| crystal | space group | theory | enthalpy of formation [eV per atom] |
|---|---|---|---|
| Zr3PtS8 | No. 164 | r2SCAN+D3(BJ) | -1.52 |